First-principles data

Y₂PdGa₁₂ [P4/nbm] by r²SCAN -> per-atom electron population of the occupied Ga(4p) states 2.1, gallium 4p band centre (filled states only, Fermi level at zero) -3.91 eV
Rb₂CaH₄ [I4/mmm] by r²SCAN -> per-atom electron population of the occupied Rb(4p) states 6.0, Rb 4p-band center vs. VBM (occupied states) -10.10 eV, per-atom electron population of the occupied H(1s) states 1.6, H 1s-band center vs. VBM (occupied states) -0.58 eV
BaCuAs₂O₇ [P2₁/c] by r2SCAN+U -> per-atom electron population of the occupied As(4p) states 1.2, As 4p-band center vs. VBM (occupied states) -4.64 eV, per-atom electron population of the occupied O(2p) states 5.0, O 2p-band center vs. VBM (occupied states) -2.35 eV
Rh₂NiSn [I4/mmm] by r²SCAN -> per-atom electron population of the occupied Sn(5p) states 2.7, tin 5p band centre (filled states only, Fermi level at zero) -4.34 eV
Y₃Ru₂Ga₉ [Immm] by r²SCAN -> per-atom electron population of the occupied Ga(4p) states 2.2, gallium 4p band centre (filled states only, Fermi level at zero) -3.47 eV
ordered Ge₀.₅Si₀.₅F₃ [Fmmm] by r2SCAN+rVV10 -> per-atom electron population of the occupied F(2p) states 5.6, F 2p-band center vs. VBM (occupied states) -3.57 eV
RbGaH3 [Imm2] by r²SCAN -> per-atom electron population of the occupied H(1s) states 1.2, H 1s-band center vs. VBM (occupied states) -2.65 eV
VW₄Mo₄ [Fmmm] by r²SCAN -> per-atom electron population of the occupied V(3d) states 3.8, vanadium 3d band centre (filled states only, Fermi level at zero) -2.01 eV, per-atom electron population of the occupied W(5d) states 4.9, tungsten 5d band centre (filled states only, Fermi level at zero) -2.96 eV, per-atom electron population of the occupied Mo(4d) states 5.2, molybdenum 4d band centre (filled states only, Fermi level at zero) -2.91 eV
UIClF [R3m] by r2SCAN+rVV10 -> per-atom electron population of the occupied Cl(3p) states 5.4, Cl 3p-band center vs. VBM (occupied states) -4.83 eV, per-atom electron population of the occupied F(2p) states 5.4, F 2p-band center vs. VBM (occupied states) -7.43 eV
SrCu₂GeSi [I4mm] by r²SCAN -> per-atom electron population of the occupied Si(3p) states 3.4, silicon 3p band centre (filled states only, Fermi level at zero) -2.91 eV
CsS₃ [P-1] by r2SCAN+rVV10 -> per-atom electron population of the occupied Cs(5p) states 6.0, Cs 5p-band center vs. VBM (occupied states) -8.19 eV, per-atom electron population of the occupied S(3p) states 4.3, S 3p-band center vs. VBM (occupied states) -3.38 eV
La₃PuO₆Cl₃ [P2₁] by r2SCAN+U -> per-atom electron population of the occupied La(5d) states 1.1, La 5d-band center vs. VBM (occupied states) -2.92 eV, per-atom electron population of the occupied La(4f) states 0.2, La 4f-band center vs. VBM (occupied states) -1.96 eV, per-atom electron population of the occupied Pu(6d) states 1.5, Pu 6d-band center vs. VBM (occupied states) -3.59 eV
C₉H₇NOS₂ [P2₁/c] by r2SCAN+rVV10 -> per-atom electron population of the occupied C(2p) states 2.7, C 2p-band center vs. VBM (occupied states) -4.99 eV, per-atom electron population of the occupied H(1s) states 0.7, H 1s-band center vs. VBM (occupied states) -5.72 eV, per-atom electron population of the occupied O(2p) states 4.6, O 2p-band center vs. VBM (occupied states) -3.84 eV
La₂IrSn₃ [Cm] by r²SCAN -> per-atom electron population of the occupied La(5d) states 2.2, lanthanum 5d band centre (filled states only, Fermi level at zero) -2.14 eV, per-atom electron population of the occupied La(4f) states 0.2, lanthanum 4f band centre (filled states only, Fermi level at zero) -1.53 eV, per-atom electron population of the occupied Ir(5d) states 8.1, iridium 5d band centre (filled states only, Fermi level at zero) -2.47 eV
Ba6Co6O16F [Cm] by r2SCAN+U -> per-atom electron population of the occupied Ba(5p) states 5.9, Ba 5p-band center vs. VBM (occupied states) -11.18 eV, per-atom electron population of the occupied Co(3d) states 6.9, Co 3d-band center vs. VBM (occupied states) -4.04 eV, per-atom electron population of the occupied O(2p) states 5.1, O 2p-band center vs. VBM (occupied states) -2.81 eV
NaGaWO5 [C2/c] by r²SCAN -> per-atom electron population of the occupied Ga(4s) states 0.4, Ga 4s-band center vs. VBM (occupied states) -5.77 eV, per-atom electron population of the occupied Ga(4p) states 0.7, Ga 4p-band center vs. VBM (occupied states) -3.40 eV, per-atom electron population of the occupied W(5d) states 3.0, W 5d-band center vs. VBM (occupied states) -4.21 eV